Simulation summary

* α-AuSe (space group C2/m), holes: HSE06 + spin-orbit coupling Seebeck coefficient at 900 K (doping 1e+18 per cm³) -25 μV/K, Seebeck coefficient at 900 K (doping 1e+19 per cm³) -25 μV/K, Seebeck coefficient at 900 K (doping 1e+20 per cm³) -15 μV/K, Seebeck coefficient at 900 K (doping 1e+21 per cm³) 42 μV/K
* BaP3 (space group P21/c), holes: HSE06 + spin-orbit coupling Seebeck coefficient at 900 K (doping 1e+18 per cm³) 757 μV/K, Seebeck coefficient at 900 K (doping 1e+19 per cm³) 559 μV/K, Seebeck coefficient at 900 K (doping 1e+20 per cm³) 360 μV/K, Seebeck coefficient at 900 K (doping 1e+21 per cm³) 163 μV/K
* CoAuS2 (space group R-3m), conduction-band electrons: HSE06 + spin-orbit coupling Seebeck coefficient at 900 K (doping 1e+18 per cm³) -746 μV/K, Seebeck coefficient at 900 K (doping 1e+19 per cm³) -560 μV/K, Seebeck coefficient at 900 K (doping 1e+20 per cm³) -364 μV/K, Seebeck coefficient at 900 K (doping 1e+21 per cm³) -185 μV/K
* MgSn2F6 (space group P2_1/c), free holes: r²SCAN + spin-orbit coupling Seebeck coefficient at 900 K (doping 1e+18 per cm³) 818 μV/K, Seebeck coefficient at 900 K (doping 1e+19 per cm³) 620 μV/K, Seebeck coefficient at 900 K (doping 1e+20 per cm³) 421 μV/K, Seebeck coefficient at 900 K (doping 1e+21 per cm³) 220 μV/K
* Mg2Nb2O7 (space group C2/m), free holes: r²SCAN + spin-orbit coupling Seebeck coefficient at 900 K (doping 1e+18 per cm³) 766 μV/K, Seebeck coefficient at 900 K (doping 1e+19 per cm³) 568 μV/K, Seebeck coefficient at 900 K (doping 1e+20 per cm³) 372 μV/K, Seebeck coefficient at 900 K (doping 1e+21 per cm³) 186 μV/K
* BaSr2Si3O9 (space group P-1), free holes: HSE06 + spin-orbit coupling Seebeck coefficient at 900 K (doping 1e+18 per cm³) 730 μV/K, Seebeck coefficient at 900 K (doping 1e+19 per cm³) 532 μV/K, Seebeck coefficient at 900 K (doping 1e+20 per cm³) 332 μV/K, Seebeck coefficient at 900 K (doping 1e+21 per cm³) 120 μV/K
* TlAlF4 (space group C2/c), electrons: HSE06 + spin-orbit coupling Seebeck coefficient at 900 K (doping 1e+18 per cm³) -722 μV/K, Seebeck coefficient at 900 K (doping 1e+19 per cm³) -524 μV/K, Seebeck coefficient at 900 K (doping 1e+20 per cm³) -326 μV/K, Seebeck coefficient at 900 K (doping 1e+21 per cm³) -139 μV/K
* 2H-MoSe2 (space group P63/mmc), holes: HSE06 + spin-orbit coupling Seebeck coefficient at 900 K (doping 1e+18 per cm³) 646 μV/K, Seebeck coefficient at 900 K (doping 1e+19 per cm³) 451 μV/K, Seebeck coefficient at 900 K (doping 1e+20 per cm³) 263 μV/K, Seebeck coefficient at 900 K (doping 1e+21 per cm³) 118 μV/K